DFT results

Cs5F4Cl [C2/m, No. 12] by LDA (remark: doubtful: it includes the strain energy of another functional's geometry) -> enthalpy of formation -2.64 eV/atom
gurimite (Ba3V2O8), As-on-O substitution (5-fold site), substitution level 1/16 by r2SCAN+D3(BJ) -> ΔE_sub 6.78 eV
Hf2Pt9Pd [P4/mmm, No. 123], neutral Pd on the Hf site, periodic cell with 24 atoms by r2SCAN-L (remark: doubtful) -> DOS within ~0.4 eV of E_F 0.988 states/eV per atom
VMo6 [C2/m, No. 12] by PBEsol -> volume per atom 14.9 Å³/atom
antiperovskite La3AlN [Pm-3m] by r2SCAN+SOC -> DOS within ~0.4 eV of E_F 0.518 states/eV per atom
InSb [Cmcm] by rev-vdW-DF2 -> DOS within ~0.4 eV of E_F 0.417 states/eV per atom
VW3Rh8 [C2/m] by PET-MAD-S 1.6 (machine-learned potential) -> shear modulus (VRH average) 94.88 GPa, polycrystalline Young's modulus (Hill) 249.4 GPa, maximum phonon frequency at Γ (simulation cell) 238.9 1/cm, mixing enthalpy with respect to I4/mmm WRh2 and I4/mmm VRh2 4.834 meV per atom, Poisson's ratio (Hill) 0.315, longitudinal sound speed in the polycrystalline material 5.030 km/s
TiNbCoSi2 [C2/m, No. 12] by PBEsol -> volume per atom 13.7 Å³/atom
LaY2ScO6(010) surface [Cm, No. 8], 3.7 Å slab by HSE06 -> IP 5.50 eV
BaMoF6(11-20) surface [R-3m, No. 166], 3.7 Å slab by HSE06 -> magnetic moment 0.25 μB/atom
Sr2PtZn7 [C222, No. 21], Au-on-Zn substitution (site 4 of 5), substitution level 1/21 by vdW-DF2 (remark: doubtful: it includes the strain energy of another functional's geometry) -> ΔE_sub -0.71 eV
HfSn2S3Se3 [R3], sheet, 2 layers by r2SCAN+D3(BJ) (remark: doubtful) -> IP 6.25 eV
Ca2BiS [R-3m, No. 166], P-on-S substitution, substitution level 1/7 by HSE03 -> DOS within ~0.4 eV of E_F 0.094 states/eV per atom
Sc2SbS [R-3m, No. 166] by PBEsol -> compression modulus 87 GPa
Y3Co2Zn(110) surface [P4/mmm, No. 123], 4.7 Å slab by mBEEF -> magnetic moment 0.25 μB/atom
6H-ZnS [P63mc, No. 186], Se-on-S substitution (site 1 of 3), substitution level 1/24 by PBE0 -> calculated largest eigenvalue gap in the neighborhood of the Fermi level 3.913 eV, calculated HOMO-LUMO gap 3.913 eV; vs measured: undoped ZnS (6H, P63mc): band gap 3.84 eV
Y3ScC2Se2 [P3m1, No. 156] by r2SCAN -> enthalpy of formation -1.42 eV/atom
Co6AlAgCu6 [Pm, No. 6] by LDA -> magnetic moment 0.65 μB/atom
Ba2PdAu6Si(11-20) surface [R-3m, No. 166], 9.9 Å slab by PBEsol -> E_vac − E_F 4.13 eV
Sr2SnO4 [Cmce, No. 64], Ta-on-Sr substitution, substitution level 1/8 by PET-MAD-S 1.6 (machine-learned potential) -> ΔE_sub 2.38 eV
SrHfCu4Al2 [P-6m2], Zn substituting for Cu (7-fold site), 1 in 16 by HSE06 -> ΔE_sub -0.05 eV
Cd3S2Se [Pmn21, No. 31] by r2SCAN0 -> calculated largest eigenvalue gap in the neighborhood of the Fermi level 2.666 eV, calculated HOMO-LUMO gap 2.666 eV
LaScO3 [P-6m2], neutral La vacancy, 45-atom cell by BEEF-vdW -> net spin magnetization integrated over the cell 2.985 μ_B, largest on-site spin moment 0.120 μ_B
Pd3Au2AgSn6 [C2/m], Cd substituting for Sn (next to 2 Ag, 1 Au and 3 Pd), 1 in 18 by PET-MAD-S 1.6 (machine-learned potential) -> ΔE_sub 0.15 eV